Within r2SCAN, the (11$\bar{2}$0) AlBN$_{2}$ surface in R3m, no. 160 (8.5 Å film) is found to have a surface energy σ of 1.34 J m⁻².
Within PBE, the (110) surface of Pt3NiS4 in Pmmm (14.9 Å film) is found to have a surface energy σ of 0.61 J m⁻².
Within PBE+D3(BJ), MoW$_{3}$O$_{8}$ in P$\bar{6}$m2, no. 187 is found to have a formation energy of -1.90 eV atom⁻¹.
Within LDA, the (110) B2 TaW surface (11.5 Å film) is found to have a calculated band-gap energy of 0.00 eV.
YbTlSSe in R3m, no. 160 was studied in PBE, where its volume equals 26.2 Å³ per atom.
PtZnO$_{2}$ in P4/nmm, no. 129 was studied in rev-vdW-DF2 (remark: doubtful), where its conduction-band effective mass equals 0.20 mₑ.
Within r2SCAN, the (110) Na$_{3}$Cl$_{2}$Br surface in I4/mmm, no. 139 (11.4 Å film) is found to have an average nearest-neighbor distance ⟨d$_{NN}$⟩ of 2.788 Å, a film thickness (nucleus to nucleus) of 9.022 Å and a min. internuclear distance of 2.743 Å.
the (001) rocksalt zirconium nitride surface (11.4 Å film) was studied in PBE (remark: doubtful: it includes the strain energy of another functional's geometry), where its surface energy σ equals 1.34 J m⁻².
Within PBEsol, a neutral O vacancy (site 6 of 8) in HfZr2TiO8 in Pm (24-atom cell, from the pure elements) is found to have a formation energy E$_{f}$ of 5.41 eV.
W3Au in Fm-3m was studied in r2SCAN (remark: doubtful: the cell and its end members may not have kept one structure), where its mixing energy relative to Au and W in the Im$\bar{3}$m structure equals 595.9 meV/atom.
Within PBEsol, AlTaO$_{4}$ (aluminum tantalate) in Cmmm, no. 65 is found to have an average ε$_{∞}$ of 4.699 and an orientationally averaged refractive index in the long-wavelength limit of 2.168.
Within r2SCAN+D3(BJ), bromine substituting for tellurium ($\mathrm{Br_{Te}}$) in HfSiTe (hafnium silicon telluride) in P4/nmm, no. 129 (1 in 8) is found to have an a of 3.624 Å, a c-axis length of 9.969 Å, an average of the 4 shortest interatomic distances from the doping site of 2.869 Å and a ΔV$_{atom}$/V$_{atom}$ of -0.079 %.